Task: estimate the ωB97X-D3(BJ) result for gaseous AsOI⁻ (doublet, anion of: iodooxoarsenic).
Answer: harmonic frequency ω_1 (of 3 modes, lowest first) 136 1/cm, harmonic frequency ω_2 (of 3 modes, lowest first) 209 1/cm and harmonic frequency ω_3 (of 3 modes, lowest first) 942 1/cm